- Mo(N(CH3)2)4 adsorbed on Mo(110) precovered with 4.6 NH per nm², slab area 1.75 × 10⁻¹⁴ cm² per cell: r2SCAN+rVV10//rev-vdW-DF2 (remark: the same calculation in rev-vdW-DF2 missed its lab check on clean surfaces; an adsorbed state may be short-lived) change in adsorption energy from the clean surface (positive if weaker) 1.24 eV
- NH3 adsorbed on Ru(0001) in the presence of 1.3 preadsorbed ethylbenzene molecules per nm², 1.59 nm² cell, PhEt: ethylbenzene: r2SCAN+rVV10//rev-vdW-DF2 (remark: the same calculation in rev-vdW-DF2 missed its lab check on clean surfaces; the clean surface's cell may differ in width) change in adsorption energy from the clean surface (positive if weaker) 0.20 eV
- adsorbed Si atom on Si-precovered Rh(111), precoverage 10.2 × 10¹⁴ cm⁻², slab area 1.57 × 10⁻¹⁴ cm² per cell: rev-vdW-DF2 (remark: this method missed its lab check on clean surfaces; the surface itself rearranges; an adsorbed state may be short-lived; the clean surface's cell may differ in width) change in adsorption energy from the clean surface (positive if weaker) 0.78 eV
- adsorbed PF3 on Ir(111) with preadsorbed CO at 5.6 per nm², slab area 1.61 × 10⁻¹⁴ cm² per cell: rev-vdW-DF2 (remark: this method missed its lab check on clean surfaces; the clean surface's cell may differ in width) change in adsorption energy from the clean surface (positive if weaker) 0.13 eV